Calculated properties

[ωB97M-V//ωB97X-D3(BJ)] gaseous TiCl3(SMe), name: trichloro(methanethiolato)titanium: weight of S-centered 3p orbitals in the vertical-ionization hole orbital = 75 %, weight of Cl-centered 3p orbitals in the vertical-ionization hole orbital = 10 %, weight of Ti-centered 3d orbitals in the vertical-ionization hole orbital = 9 %, weight of H-centered 1s orbitals in the vertical-ionization hole orbital = 4 %, root-mean-square radius of the orbital emptied on vertical ionisation = 1.7 Å
[ωB97M-V//ωB97X-D3(BJ)] gaseous CaS, name: calcium monosulfide: weight of S-centered 3p orbitals in the vertical-ionization hole orbital = 93 %, share of the vertical-ionization hole orbital not accounted for by the isolated atoms' occupied shells = 7 %, root-mean-square radius of the orbital emptied on vertical ionisation = 1.5 Å